{"formula": "Cu₂O(100) with 5.6 bridging OH/nm² (model of native copper oxide)", "case": "HfCl4 adsorbed on a full inhibitor layer of butylphosphonic acid (bound by BuPO3H2 + OH* → PC4H10O3* + H2O; 5.6 per nm²), less one molecule per cell,, in-plane cell area 1.43 nm²", "xc": "HSE06-D3(BJ)//r2SCAN+rVV10", "remark": "not checked against measurements; the adsorbed precursor has a lower state, perhaps behind a barrier; the reference layer relaxed to a lower form", "molecular adsorption energy, E(surface + molecule) − E(surface) − E(molecule) [eV]": -0.60}
{"formula": "amorphous mixed oxide of indium, gallium and zinc in the atomic proportions 3:1:1", "case": "Zn atom (bonded to 5 O at 1.92 to 2.21 Å), melt-quench model no. 4, without defects", "xc": "r2SCAN with semicore states", "remark": "such values missed their lab check; a learned potential made the glass", "QCC C_Q for Zn-67 [MHz]": -25.8}
{"formula": "gaseous BaCl2", "case": "name: barium dichloride", "xc": "binary-encounter-Bethe (BEB) theory on Hartree-Fock orbitals with an ωB97M-V threshold", "remark": "not checked against measurements; too low, as an outer core shell is left out", "maximum total ionisation cross section by electron impact [Å²]": 11.9, "electron energy at which the ionization cross section peaks [eV]": 56}
{"formula": "amorphous mixed oxide of indium, gallium and zinc in the atomic proportions 4:2:3", "case": "O atom (bonded to 4 In; 3.95 Å from the defect) at interstitial H (charge +1; as a hydroxyl; nearest metals Zn at 2.4 Å, Zn at 2.5 Å, Ga at 2.6 Å, In at 2.7 Å and In at 2.8 Å)", "xc": "LAK on r2SCAN geometries", "remark": "such values missed their lab check; a learned potential made the glass", "C_Q (e²qQ/h) of ¹⁷O [MHz]": -2.20}
{"formula": "rocksalt-structured Al₀.₆₇Sc₀.₃₃N with substitutional Si (12.5% of cation sites) and charge-compensating cation vacancies (4.17% of cation sites)", "case": "zero pressure, one Al₂₄Sc₁₆Si₆N₄₈ SQS", "xc": "r2SCAN+rVV10", "remark": "this method missed its lab check", "energy difference from the wurtzite phase, E − E_wurtzite [meV per formula unit]": 159.8}
{"formula": "the reaction SiCl* + H* → HCl* + Si* on Si-terminated TaSi2(10-12)", "xc": "rev-vdW-DF2", "remark": "not checked against measurements", "reaction energy with each species adsorbed separately [eV]": 1.36}
{"formula": "3C-SiC", "sg": "F-43m", "case": "interstitial B, charge +3, no free-carrier scattering, 1e20 defects/cm³", "xc": "r2SCAN + T-matrix and Boltzmann transport", "remark": "this method missed its lab check on dopants that give free carriers; the defect's scattering is probably a little low", "mean defect-induced phonon scattering rate at 2 THz [ns⁻¹]": 0.027, "mean defect-induced phonon scattering rate at 3 THz [ns⁻¹]": 0.16, "mean defect-induced phonon scattering rate at 4 THz [ns⁻¹]": 0.62, "mean defect-induced phonon scattering rate at 6 THz [ns⁻¹]": 5.2, "mean defect-induced phonon scattering rate at 8 THz [ns⁻¹]": 55, "mean defect-induced phonon scattering rate at 12 THz [ns⁻¹]": 170}
{"formula": "BN(C(CH₃)(NCH₃))(CH₃)* on Ru(0001)", "xc": "optB88-vdW//rev-vdW-DF2", "remark": "the same calculation in rev-vdW-DF2 missed its lab check", "E_form using BH₃, NH₃, CH₄ and H₂ gases as references [eV]": 0.77}
{"formula": "Σ19 (532)[-111] symmetric tilt grain boundary in fcc Au", "xc": "r2SCAN", "nearest-neighbour Au–Au spacing (minimum) [Å]": 2.72}
{"formula": "wurtzite AlN", "sg": "No. 186", "case": "Si at the N position, spin-polarized, total moment 3 μB at charge state +2 and 2 μB at charge state +1", "xc": "HSE06", "remark": "the spin is unsure; such energies were too low in their lab check", "vertical emission energy for radiative capture of an electron by the defect in charge state +2 [eV]": 3.18, "vertical excitation energy from the defect level to the CBM, initial charge state +1 [eV]": 4.64, "classical (Franck-Condon) emission energy for radiative hole capture at charge +1 [eV]": 0.95, "vertical valence-band-to-defect transition energy, initial charge +2 [eV]": 2.42}
{"formula": "a-HfO₂ with a surface OH coverage of 6.7 per nm²", "case": "reaction O-H* + Ru(EtCp)2 → O-Ru(EtCp)* + EtCpH (Ru(EtCp)2 = bis(ethylcyclopentadienyl)ruthenium) at a full inhibitor layer of butanethiol (bound by BuSH + OH* → C4H9S* + H2O; 3.3 per nm²), at a gas pressure of 10 Pa, in a 1.19 nm² simulation cell", "xc": "transition-state theory on rev-vdW-DF2//r2SCAN+rVV10", "remark": "not checked against measurements; from a constrained structure, not a true saddle; one patch of a glass that a learned potential made; with estimated vibrations", "E_a(from adsorbed state, 250 °C) in the Arrhenius rate law [eV]": 1.67, "decadic logarithm of the rate coefficient in s⁻¹ for reaction out of the adsorbed state at 250 °C": -3.6, "base-10 logarithm of the reverse rate coefficient in s⁻¹ at 250 °C": 9.7, "decadic logarithm of the reaction probability per incident molecule at 250 °C": -16.2}
{"formula": "gas-phase dissociative ionization e⁻ + Ru(PMe3) → Ru⁺ + PMe3 + 2 e⁻", "xc": "r2SCAN-D4//ωB97X-D3(BJ)", "remark": "not checked against measurements; an atom's spin-orbit lowering may be too small", "thermochemical threshold at 0 K [eV]": 9.06}
{"formula": "rutile TiO2", "case": "(001) film at 0% biaxial strain, space group P42/mnm, the ideal rutile cell's axes a ≤ b", "xc": "r2SCAN+rVV10", "remark": "this method missed its lab check; r2SCAN+rVV10 missed a lab check of how strain shifts anatase's soft mode; undoped rutile TiO2 comes out much too soft", "soft-mode frequency ω_s in the a direction [cm⁻¹]": 111, "soft TO mode frequency for E ∥ b [cm⁻¹]": 111, "frequency of the c-polarised soft phonon [cm⁻¹]": 106, "soft-mode fraction of the ionic dielectric constant along a": 0.99, "fraction of the b-axis ionic permittivity due to the soft mode": 0.99, "Δε_soft/ε_ion along c": 1}
{"formula": "4H-SiC (P63mc) with Sb on 1.56% of the Si sites (7.6×10²⁰ cm⁻³)", "case": "periodic array of neutral dopants, site beside 4 C (hexagonal), at the undoped r2SCAN lattice, site symmetry 3m, no spin-orbit coupling", "xc": "TASK on r2SCAN geometries", "remark": "not checked against measurements; another form is close in energy, and other methods may prefer it", "number of conduction electrons per impurity atom": 1}
{"formula": "SiH₃⁻ formation from Si(SiH₃)₃ by gas-phase DEA with loss of neutral Si(SiH₃)₂", "xc": "r2SCAN-D4//ωB97X-D3(BJ)", "remark": "not checked against measurements", "thermochemical threshold at 0 K [eV]": 1.55}
{"formula": "clean (110) facet of W", "case": "reaction HfCp(NMe2)3 → C11H22HfN3* + H* (by C-H scission; HfCp(NMe2)3 = (cyclopentadienyl)tris(dimethylamido)hafnium), at a gas pressure of 10 Pa, in a 1.13 nm² simulation cell", "xc": "transition-state theory on r2SCAN+rVV10", "remark": "this method missed its lab check on sticking probabilities; crowded by its periodic images", "base-10 logarithm of the reverse rate coefficient in s⁻¹ at 250 °C": 1.8, "decadic logarithm of the reaction probability per incident molecule at 250 °C": 0.0}
{"formula": "Si2H6 adsorbed on Si-terminated HfSi(210) (axes b < c < a)", "xc": "rev-vdW-DF2", "d(Si_ads–Hf_surf), shortest [Å]": 2.76, "d(H_ads–Hf_surf), shortest [Å]": 1.97, "longest Si-H bond length in the adsorbate [Å]": 1.65, "intra-adsorbate Si–Si bond length [Å]": 2.38}
{"formula": "gaseous ScCp2Cl", "xc": "PBE0-D3(BJ)", "minimum Sc–C distance between the central atom and the ligands [Å]": 2.454, "maximum Sc-C bond length (center to ligand) [Å]": 2.469, "scandium-chlorine bond length (central atom to ligand atom) [Å]": 2.364, "central-atom Sc partial charge, IAO scheme [e]": 1.29, "Bader charge on the central Sc [e]": 1.85}
{"formula": "single H substituting for one O in amorphous In–Zn oxide of composition In:Zn = 2:1", "xc": "r2SCAN", "remark": "a learned potential made the glass; not checked against measurements; in r2SCAN it would probably ionise first at some sites", "inter-site standard deviation of the lowest single-step barrier, metal-bound H to hydroxyl, charge +1 [eV]": 0.38, "standard deviation over sites of the lowest single-hop migration barrier for H moving between metal atoms, charge state +1 [eV]": 0.44}
{"formula": "the gas-phase addition WOCl4 + NH3 → W(NH2)(OH)Cl4", "xc": "ωB97X-D3(BJ)", "Δ‡S at 298 K and 1 bar (singlet PES, referenced to separated reactants) [J/(mol K)]": -144.5, "change in zero-point energy on going from the free reactants to the singlet transition state [kJ mol⁻¹]": -1.1}
{"formula": "gaseous GaMe3(NH3)", "xc": "PBE0-D3(BJ)", "d_Ga-C (central atom-ligand bond) [Å]": 1.983, "d_Ga-N (central atom-ligand bond) [Å]": 2.189, "intrinsic atomic orbital partial charge on the central gallium [e]": 0.85, "Bader charge of the central Ga atom [e]": 1.37}
{"formula": "the gas-phase dissociative ionization e⁻ + PHCl → PCl⁺ + H + 2 e⁻", "xc": "ωB97M-V//ωB97X-D3(BJ)", "remark": "not checked against measurements", "thermochemical threshold at 0 K [eV]": 12.11}
{"formula": "CsCl-structured RuAl(110) on both sides of 7.9 O atoms per square nanometre", "case": "lower layer first, close-packed rows parallel", "xc": "LDA + Landauer transport", "remark": "the same calculation in r2SCAN missed its lab check on sharp joins of pure metals; an idealized interface; its magnetic state is unsure", "area-specific resistance [fΩ m²]": 1.87, "mean electron reflection probability [%]": 71.9, "Landauer conductance per unit area [×10¹⁵ S/m²]": 0.3842}
{"formula": "clean TiN(100)", "case": "surface Ti atom (bonded to 5 N, and to N of the adsorbate; 0.1 Å below the adsorbate-free surface's top heavy atom) beside intact adsorbed NEt3, surface coverage 0.86 nm⁻²", "xc": "PBEsol ΔSCF on r2SCAN+rVV10 geometries", "remark": "its lab check passed, but had no case like this; its calibration, in a metal, may not carry over", "Ti 2p3/2 core-level binding energy relative to E_F (calibrated against one experimental peak) [eV]": 454.91}